First-principles data

In4ICl3, sheet | DFT (PBE) (remark: doubtful: the cell and its end members may not have kept one structure) | alloy formation energy referenced to the corresponding InI and InCl sheets 28.44 meV per atom